First-principles data

amorphous InGaZnO4 (cooled at 3 K/ps), In atom (bonded to 5 O; 2.83 Å from the defect) at an O vacancy with one H 3.4 Å away (charge -1; as H on metal; the missing O was bonded to 2 Ga and 2 Zn; the metals nearest to the vacant site are Zn at 1.3 Å, Zn at 1.6 Å, Ga at 2.3 Å, In at 2.8 Å and Ga at 3.2 Å); r2SCAN (remark: not checked against measurements; a learned potential made the glass; it may ionize in a larger cell; metals trap two of the electrons, and in HSE06 such forms are almost never as stable as charge +1; without the cell's charged background, about 0.2 eV higher per unit of positive charge; with the core hole its sign may differ); In 1s binding energy shift in the initial-state approximation, relative to the In mean in the pristine film: 0.10 eV; defect-induced initial-state shift in the In 1s binding energy of the same atom: 0.07 eV
the reaction MoH2Cp2* → MoH2(Cp)* + (Cp)* on Si-terminated tetragonal MoSi2(112) precovered with 19.4 Mo per nm², 1.65 nm² cell; rev-vdW-DF2 (remark: this method missed its lab check on clean surfaces' barriers; the surface itself rearranges; DFT didn't follow the whole path); E_TS relative to the gas-phase reactant: -3.99 eV
zincblende InP, In-on-P antisite, charge -1, spin 1/2, about Cs symmetry, nucleus: P with 4 In at 2.54 to 2.61 Å, 4.14 Å from the atom with the most spin, mean of 2 alike; PBEsol on HSE06 geometries (remark: the isotropic part lacks core polarization; in a test radical the isotropic part was over 25% off the all-electron value); isotropic ³¹P hyperfine coupling constant: 65.9 MHz; ³¹P dipolar HFC A_dip (A∥ = A_iso + 2A_dip): 15.4 MHz
diamond cubic Si, Si interstitial adjacent to substitutional Sb, total magnetization 0 μB (charge +1) and 1 μB (charge 0), defect in a metastable atomic configuration at charges +1 and 0; HISS + one-dimensional multiphonon theory with HSE06 coupling (remark: from an extrapolated curve; other routes probably dominate; such values missed their lab check badly, and real capture can be far faster); σ_n(T = 300 K) for direct multiphonon capture of an electron at a defect of charge +1: 6e-15 cm²
BP (F-43m, #216), As solute atom at an B lattice site, coherent TB on (111),, rotational twin, 0 charge state, energy at its bulk site set to zero; HSE06 on r2SCAN geometries (VASP) (remark: not checked against measurements); site energy at 1.0 Å from the fault center toward the anion face (hexagonal stacking): 0.198 eV; E_site at d = 1.6 Å from the fault center (cation-face side, cubic layer): -0.051 eV
AlIr (Pm-3m, #221), cleavage fracture on (111) planes, fracture surfaces ending in Al and Ir layers respectively, originally 0.86 Å apart; r2SCAN (remark: r2SCAN probably overstates the clean faces' magnetism); unrelaxed separation energy at an opening displacement of 0.15 Å: 0.162 J m-2; unrelaxed separation energy at an opening displacement of 0.3 Å: 0.544 J m-2; unrelaxed separation energy at an opening displacement of 0.45 Å: 1.031 J m-2; unrelaxed separation energy at an opening displacement of 0.6 Å: 1.551 J m-2; unrelaxed separation energy at an opening displacement of 0.8 Å: 2.234 J m-2; unrelaxed separation energy at an opening displacement of 1.05 Å: 3.007 J m-2
post-reaction complex for the gas-phase ligand metathesis Hf(CH3)F3 + Al(CH3)3 → Hf(CH3)2F2 + Al(CH3)2F, singlet state; ωB97X-D3(BJ); d(Hf–F) for the bond broken by the reaction: 2.15 angstrom; MBO(Hf–F) for the bond broken during the reaction: 0.42; d(Al–C) for the bond broken by the reaction: 4.41 angstrom; MBO(Al–C) for the bond broken during the reaction: 0.00; d(Hf–C) for the bond formed by the reaction: 2.20 angstrom; Hf–C Mayer BO (bond made in the reaction): 1.07
the aqueous cleavage of the Si-H bond of Si(SiH3)3-H (a cluster model of silicon) by water, 2 further explicit waters, in pure water, direct path with no adduct; ωB97M-V/SMD//B3LYP-D4 (remark: this method missed its lab check); effective activation Gibbs energy at 25 °C (maximum rise above the lowest preceding minimum, reactants included): 157.8 kJ mol⁻¹; log10 of the per-bond transition state theory rate in s⁻¹ at 25 °C in pure H2O: -14.9